DFT results

With HSE06 hybrid DFT, we obtain for F on N's site near the interface of Al2O3 on GaN(0001) (6.2 Å into the GaN from interface 1, the Ga face, (0001), of GaN against Al2O3) (remark: one site in one model; this method missed its lab check) a thermodynamic charge transition level ε(+2/0) referenced to the GaN valence band maximum of 2.62 eV.
With TASK, we obtain for N_O near the interface of the SiO2-capped polar faces of GaN (2.6 Å into amorphous SiO2 from interface 2 (N face, (000-1), of GaN), site bonded to 2 Si) (remark: one site in one model; the same calculation in HSE06 missed its lab check) a thermodynamic charge transition level ε(+1/0) referenced to the GaN valence band maximum of 0.36 eV and a thermodynamic charge transition level ε(0/-1) referenced to the GaN valence band maximum of 1.41 eV.
With r2SCAN meta-GGA, we obtain for S on N's site with added H near the interface of Si3N4 on the polar faces of GaN (3.9 Å into the GaN from interface 1, the Ga face, (0001), of GaN against Si3N4) (remark: one site in one model; the same calculation in HSE06 missed its lab check) a thermodynamic charge transition level ε(+2/0) referenced to the GaN valence band maximum of 2.03 eV.
With r2SCAN meta-GGA, we obtain for a V_O–H pair near the HfO2/GaN(0001) heterointerface (a-HfO2/GaN(0001) Ga-face, interface 1, 0.8 Å into the a-HfO2) (remark: one site in one model; one charge is only metastable; the glass itself may hold the carrier; includes a wider rearrangement of the stack; the same calculation in HSE06 missed its lab check) a thermodynamic charge transition level ε(+1/-1) referenced to the GaN valence band maximum of 2.96 eV.
Calculations on oxygen vacancy near the Al2SiO5/GaN(0001) interface (a-Al2SiO5/GaN(000-1) N-face, interface 2, 1.1 Å into the a-Al2SiO5) with TASK (remark: one site in one model; a metastable level in HSE06; a lower structure may be missing; the same calculation in HSE06 missed its lab check) yield a thermodynamic charge transition level ε(+2/+1) referenced to the GaN valence band maximum of 2.81 eV.